Computed values

Calculations on rhombohedral Ta2LiKO6 (R32) with r2SCAN yield an average electron effective mass of 0.51 m_e.
With PBEsol, we obtain for famatinite Cu3SbS4 (I-42m) a density of states N(E) averaged over approximately EF ± 0.2 eV of 0.252 states/eV per atom.
Calculations on a sheet of SnS2 (isotropic in-plane strain of +4.5%) with PBEsol+D3(BJ) (remark: doubtful) yield a reciprocal of the direction-averaged inverse hole effective mass of 1.883 m_e.
With r²SCAN+rVV10, we obtain for tetragonal NbZrCN (P4/mmm) (-0.5% isotropic strain within the (001) plane) a density of states N(E) averaged over approximately EF ± 0.2 eV of 0.342 states/eV per atom and a Fermi-surface average of vF of 8.298 10⁵ m/s.